compound; space group; system; method; vacuum work function [eV]
Ta4In intermetallic; C2/m; (100) slab, 20.3-Å-thick slab; HSE; 4.28